{"formula": "amorphous HfO2 on monolayer MoS2", "case": "O vacancy (charge +2; 1.1 Å into the amorphous HfO2 from the interface; nearest its centre are O at 1.1 Å, Hf at 1.9 Å and Hf at 2.5 Å) in a stack", "xc": "PBEsol on HSE06+D3(BJ) geometries", "remark": "atoms' shifts narrowly missed their lab check; one small model of the interface; the defect has rebonded away from its first site", "initial-state Hf 4f binding-energy shift caused by the defect (one atom 3.0 Å from the defect's centre) [eV]": 0.62, "initial-state O 1s binding-energy shift caused by the defect (one atom 3.1 Å from the defect's centre) [eV]": 0.59, "initial-state O 1s binding-energy shift caused by the defect (one atom 3.2 Å from the defect's centre) [eV]": 0.37, "initial-state O 1s binding-energy shift caused by the defect (one atom 3.3 Å from the defect's centre) [eV]": 0.27, "initial-state S 2p binding-energy shift caused by the defect (one atom 3.3 Å from the defect's centre) [eV]": 0.22, "initial-state S 2p binding-energy shift caused by the defect (one atom 3.4 Å from the defect's centre) [eV]": 0.28}